CuAu-I ordered Ga0.5In0.5As | DFT-PBEsol | ρ_calc 5.467 g/cm3 | average nearest-neighbor distance ⟨dNN⟩ 2.513 Å | length of lattice vector a 4.146 Å | unit-cell edge length c 5.908 Å | avg. NN distance at the In site (4 neighbors) 2.615 Å
rhombohedral InSbSTe2 (#160) | DFT-PBEsol | ρ_calc 6.418 g/cm3 | average nearest-neighbor distance ⟨dNN⟩ 2.850 Å | length of lattice vector a 3.948 Å | unit-cell edge length c 30.13 Å | avg. NN distance at the In site (6 neighbors) 2.881 Å
monoclinic GeO2 (#9) | DFT-PBE | ρ_calc 3.426 g/cm3 | average nearest-neighbor distance ⟨dNN⟩ 1.760 Å | length of lattice vector a 5.197 Å | cell length b 9.034 Å | unit-cell edge length c 8.642 Å | angle between the a and c axes of the conventional cell 91.36 deg [expt.: GeO2 (phase not stated): density 4.25 g/cm³]
wurtzite AlAs (#186) | DFT-PBEsol | ρ_calc 3.685 g/cm3 | average nearest-neighbor distance ⟨dNN⟩ 2.459 Å | length of lattice vector a 4.011 Å | unit-cell edge length c 6.593 Å | closest interatomic contact involving aluminum 2.459 Å [expt.: AlAs (zincblende, F-43m): density 3.74 g/cm³ (300 K)]
orthorhombic Co3PdSi8 (#47) | DFT-PBEsol | ρ_calc 5.328 g/cm3 | average nearest-neighbor distance ⟨dNN⟩ 2.311 Å | length of lattice vector a 3.785 Å | cell length b 5.530 Å | unit-cell edge length c 7.563 Å | avg. NN distance at the Pd site (8 neighbors) 2.452 Å
minrecordite CaZnC2O6 | DFT-PBEsol | ρ_calc 3.505 g/cm3 | average nearest-neighbor distance ⟨dNN⟩ 1.481 Å | length of lattice vector a 4.821 Å | unit-cell edge length c 15.92 Å | avg. NN distance at the Zn site (6 neighbors) 2.100 Å [expt.: density 3.45 g/cm³ (minrecordite), a = 4.818, c = 16.029 Å (minrecordite)]
trigonal MoSiC2 (#156) | DFT-PBEsol | ρ_calc 5.413 g/cm3 | average nearest-neighbor distance ⟨dNN⟩ 1.912 Å | length of lattice vector a 3.092 Å | unit-cell edge length c 10.97 Å | avg. NN distance at the Mo site (4 neighbors) 2.027 Å
rhombohedral Li2SbAsO6 (#148), R-3 ordered phase, 100% dissimilar pairs | DFT (r2SCAN) | ρ_calc 4.880 g/cm3 | average nearest-neighbor distance ⟨dNN⟩ 1.895 Å | length of lattice vector a 5.022 Å | unit-cell edge length c 28.65 Å
B2 TiNi (#221) | DFT-PBE | ρ_calc 6.492 g/cm3 | average nearest-neighbor distance ⟨dNN⟩ 2.606 Å | length of lattice vector a 3.010 Å | avg. NN distance at the Ni site (8 neighbors) 2.606 Å [expt.: density 6.5 g/cm³ (β), a = 3.01 Å (A2, probably ordered as B2 type)]
rhombohedral Al2NTe (#166) | DFT-PBE | ρ_calc 5.096 g/cm3 | average nearest-neighbor distance ⟨dNN⟩ 2.410 Å | length of lattice vector a 3.480 Å | unit-cell edge length c 18.23 Å | avg. NN distance at the Al site (3 neighbors) 2.274 Å
rhombohedral TiSi4C5 (#160) | DFT-PBE | ρ_calc 3.320 g/cm3 | average nearest-neighbor distance ⟨dNN⟩ 1.911 Å | length of lattice vector a 3.130 Å | unit-cell edge length c 38.95 Å | avg. NN distance at the Ti site (4 neighbors) 2.013 Å
rhombohedral Ag3Au3Sn2 (#160) | DFT-PBE | ρ_calc 12.07 g/cm3 | average nearest-neighbor distance ⟨dNN⟩ 2.911 Å | length of lattice vector a 4.815 Å | unit-cell edge length c 23.68 Å | average distance from the Au site to the atoms in its nearest-neighbour shell 3.101 Å